Calculated properties

PBE+D3(BJ) run on Bi5SbSe4Te5 [Cm], -2.4% (001) biaxial strain finished: hole eff. mass (directional harmonic avg.) = 0.218 m0, energy difference ΔE with respect to the unstrained lattice = 8.281 meV/atom, direction-averaged in-plane stress σip (positive for tension) = -1.820 GPa
DFT-PBE run on MgCdSn2O6 [R3] finished: hole eff. mass (directional harmonic avg.) = 2.339 m0, polycrystalline shear modulus in the Voigt-Reuss-Hill approximation = 56.50 GPa, E_Hill = 148.3 GPa, elastic stiffness coefficient c11 = 256.0 GPa, elastic stiffness coefficient c12 = 119.5 GPa